| compound | case | theory | remark | net charge on the attacked Se by Bader partitioning [e] | Bader charge of the leaving selenium [e] | atoms-in-molecules (AIM) net charge of the molecule's attacking hydrogen [e] | Bader charge on the transferred H atom [e] |
|---|---|---|---|---|---|---|---|
| a-GeSe$_2$ | reaction Se-Se + H2 → Se-H + H-Se of one molecule with one Se-Se bond, at one 2.31 Å bond picked for a low transition state and for a low product, with the attacked Se bonded to 1 Se and 1 Ge, and the leaving Se to 1 Se and 1 Ge at an angle of 100° to the bond, at the transition state | r2SCAN+rVV10 | a learned potential made the glass; other bonds change too; the highest of 2 saddles; a higher saddle may lie on the way | -0.31 | -0.44 | -0.10 | 0.08 |